DFT results

wurtzite-structure AlN with 16.7% of its cation sites occupied by B, (0001) film, in-plane biaxial strain -1%, a single quasi-random Al₄₀B₈N₄₈ configuration, best (lowest) unconstrained path found for reversing P in 48 f.u.; r2SCAN+rVV10; transition-state cell volume normalized per cation site: 19.18 Å^3; c/a ratio at the saddle point: 1.660; calculated energy gap (at the transition state): 4.8 eV
wurtzite-structure Al₀.₇₅Sc₀.₂₅N containing 2.08 at.% magnesium and 2.08 at.% hafnium relative to total cations, fully relaxed Al₃₄Sc₁₂HfMgN₄₈ supercell, one special quasi-random structure; r2SCAN+rVV10; V/N_cation: 22.70 Å^3; axial ratio c/a: 1.549; ⟨u⟩: 0.3916
wurtzite-structure ZnO containing 4.17 at.% sodium and 4.17 at.% gallium relative to total cations, fully relaxed Zn₄₄Na₂Ga₂O₄₈ supercell, one special quasi-random structure; r2SCAN+rVV10; V/N_cation: 23.60 Å^3; axial ratio c/a: 1.609; ⟨u⟩: 0.3803
Ti-doped polar orthorhombic Hf₀.₅Zr₀.₅O₂ (Pca2₁) with Ti on 6.25% of cation sites, Hf₁₅Zr₁₅Ti₂O₆₄ SQS (one configuration), (111) film strained biaxially by +2%, collective polarization reversal, anions crossing the cation planes, Pbcm-mediated; r2SCAN+rVV10; transition-state cell volume normalized per cation site: 33.39 Å^3; calculated energy gap (at the transition state): 3.4 eV